{"formula": "tetragonal Ti₄MnSe₈", "sg": "I4̄m2", "case": "V_Se[0] defect (4-fold site), 26-atom supercell", "xc": "GGA-PBEsol", "average nearest-neighbor outward relaxation at the defect site [Å]": 0.766, "maximum host-atom displacement [Å]": 2.019}